r2SCAN+rVV10 predicts that the reaction Te-O + NH3 → Te-NH2 + H-O of one molecule with one Te-O bond in amorphous-phase TeO₂ (at one 2.03 Å bond picked as typical, with the attacked Te bonded to 4 O, and the leaving O to 2 Te at an angle of 123° to the bond, with the molecule beside it, before it reacts) (remark: a learned potential made the glass; other bonds change too) has a distance of the departing oxygen atom from the attacked tellurium atom of 2.04 Å, a distance between the attacked Te and the N of the molecule of 4.03 Å, a distance between the N of the molecule and the transferred H of 1.02 Å and a distance of the transferred hydrogen atom from the leaving oxygen atom of 6.11 Å.

r2SCAN+rVV10 gives the etch step (*O)3SiCl + HCl(g) + H2O(g) → (*O)2SiCl2 + *OH + H2O(g) (HCl breaking the Si-O back bond, with H2O as the proton's relay) on Cl-terminated α-cristobalite SiO₂(101) (4.9 Cl nm⁻²) (1.63 nm² cell) (remark: so low a frequency is only rough) a lower bound on the wavenumber of the unstable (imaginary) mode at the TS of 73 cm⁻¹.